At the r²SCAN level, orthorhombic Pt<sub>6</sub>Pd<sub>2</sub>La<sub>2</sub>P (Amm2, No. 38) shows a plasma frequency of 3.26 eV, a rms Fermi velocity of 4.16 ×10⁵ m/s, a resistivity times mean free path of 20.8 ×10⁻¹⁶ Ω m², a lowest plasma frequency of 2.44 eV, a highest plasma frequency of 3.99 eV and a resistivity times mean free path along best axis of 14.5 ×10⁻¹⁶ Ω m².

At the r2SCAN+U level, orthorhombic PtFe<sub>2</sub>O<sub>6</sub> (Pnnm, No. 58) shows a shear modulus of 67.0 GPa, a Young's modulus of 169 GPa, a Poisson ratio of 0.26, a density of 6.89 g/cm³, a hydrostatic bulk modulus of 107 GPa and a universal anisotropy index of 0.90.

At the r2SCAN+rVV10 level, LaY2ScTe4 (P2/m) shows a unscreened plasma energy of free electrons of 4.93 eV, a lowest plasmon of 15.78 eV, a plasmonic quality −ε1/ε2 at 633 nm of 0.34, a sunlight absorbed by an opaque piece of 48 %, a daylight through a 10 nm film of 75 % and a width of hyperbolic range of 0.00 eV.

According to r²SCAN, monoclinic Rh<sub>3</sub>Ac<sub>4</sub> (C2/m, No. 12) has a states at the Fermi level per eV per atom of its element (Ac 6d) of 0.60, a states at the Fermi level per eV per atom of its element (Ac 5f) of 0.093 and a states at the Fermi level per eV per atom of its element (Rh 4d) of 0.19.

According to r²SCAN, tetragonal Al<sub>4</sub>Ga<sub>5</sub> (I4/mmm, No. 139) (remark: elastically unstable) has a density of 5.04 g/cm³.

At the r²SCAN level, RhPtCuSn (F-43m) shows a states at the Fermi level per eV per atom of its element (Rh 4d) of 1.24, a states at the Fermi level per eV per atom of its element (Pt 5d) of 0.51, a states at the Fermi level per eV per atom of its element (Cu 3d) of 0.10, a states at the Fermi level per eV per atom of its element (Sn 5s) of 0.042 and a states at the Fermi level per eV per atom of its element (Sn 5p) of 0.46.

At the r²SCAN level, orthorhombic BiGaMg<sub>6</sub> (Amm2, No. 38) shows a resistivity times mean free path along worst axis of 17.6 ×10⁻¹⁶ Ω m².

At the r²SCAN level, tetragonal AuZr<sub>2</sub>Ge<sub>2</sub> (P4/mbm, No. 127) shows a states at the Fermi level of 0.33 per eV per atom.

According to r²SCAN, orthorhombic Pd<sub>3</sub>CaSi<sub>2</sub> (Imma, No. 74) has a states at the Fermi level per eV per atom of its element (Ca 3d) of 0.40, a states at the Fermi level per eV per atom of its element (Pd 4d) of 0.19 and a states at the Fermi level per eV per atom of its element (Si 3p) of 0.32.

According to r²SCAN, monoclinic In<sub>3</sub>ZnLa<sub>2</sub> (Cm, No. 8) has a resistivity times mean free path along worst axis of 44.3 ×10⁻¹⁶ Ω m² and a spin polarisation of current of 39 %.

According to r²SCAN, Hf2Mn3Si (P63/mmc) has a magnetic moment of 0.2 μB/atom.

According to r²SCAN, monoclinic LaNaCsF<sub>5</sub> (C2/c, No. 15) has a quadrupole coupling size (Na) of 1.21 MHz, a highest NQR line (Na) of 0.698 MHz, a field gradient Vzz (La) of 7.31 ×10²¹ V/m², a field gradient's asymmetry (La) of 0.42, a quadrupole coupling size (La) of 36.4 MHz and a highest NQR line (La) of 7.66 MHz.